Computed values

1. BaZn2As2 [P-3m1, trigonal]: r2SCAN+rVV10 shear modulus 35 GPa, Young's modulus 88 GPa
2. Pd3Au8In [P3m1, trigonal]: r2SCAN formation energy -0.1 eV/atom
3. FeSi22O44(PO4) [P1]: r2SCAN (remark: without LO-TO splitting) highest zone-center phonon 1234 cm-1
4. K4Nb4B7AsO24 [P1]: r2SCAN hole self-trapping energy 1.09 eV, depth of the self-trapped hole's level 2.30 eV
5. CoNi3Ge2Si2 [Pmn21, orthorhombic]: r2SCAN bulk modulus 173 GPa
6. CaB3N [P21/c]: HSE06 calculated band gap 1.7 eV
7. (20-21) AlTa2N3 surface [P63/mmc, hexagonal]: r2SCAN surface energy 2.7 J/m2
8. ordered CdSiSb0.5As1.5 [C2, monoclinic]: r2SCAN volume 25 Å³/atom